Computed values

TPSS predicts that the (0 1 0) monoclinic hafnium(IV) oxide surface (film thickness 10.3 Å) has a valence band maximum below the vacuum level of 3.53 eV.
HSE06@PBE gives the (0 1 0) ordered Ga0.75Al0.25As surface (Cm) (film thickness 10.2 Å) a valence band maximum below the vacuum level of 5.40 eV.